First-principles data

Task: estimate the r2SCAN molecular dynamics result for one impact of a neutral 5 eV H atom on Br-terminated Si(100)-(2×1) (one Br per dimer atom) (incident along the normal, aimed at a point 0.1 Å from the highest Si atom, on a line that passes 0.77 Å from Br 2.1 Å above the top and 0.10 Å from Si at the top, slab at 0 K) (remark: the total energy wasn't well conserved; one trajectory, not a mean).
Answer: total kinetic energy of the atoms remaining at the end of the 144 fs trajectory 1.93 eV, potential energy change at the end of the simulation (144 fs) 2.90 eV and cumulative energy removed by heat-bath damping at the end of the run (t = 144 fs) 0.10 eV

Task: estimate the r2SCAN molecular dynamics result for one impact of a neutral 25 eV Ar atom on bare m-HfO2(-111) surface (incident along the normal, aimed at a point 0.1 Å from the highest Hf atom, on a line that passes 1.69 Å from O at the top and 0.10 Å from Hf 0.9 Å below the top, slab at 0 K) (remark: one trajectory, not a mean).
Answer: total kinetic energy of the atoms remaining at the end of the 165 fs trajectory 4.84 eV, potential energy change at the end of the simulation (165 fs) 8.68 eV and cumulative energy removed by heat-bath damping at the end of the run (t = 165 fs) 0.47 eV